Calculated properties

At the DFT-HSE06 level, L-LiTa3O8 shows a calculated minimum direct energy gap of 5.32 eV.

According to DFT-r2SCAN, Cd2TiO4 (space group Pbam, No. 55) has an ε_∞ (r2SCAN) of 5.60.

At the DFT-HSE06 level, Ba2NbO(PO4)2F (space group P2_1, No. 4) shows a calculated minimum direct energy gap of 4.83 eV and a calculated E_g (with SOC) of 4.82 eV.

According to DFT-HSE06, Tm2O2S (space group P-3m1, No. 164) (remark: 4f levels left out) has a calculated bandgap energy of 4.16 eV.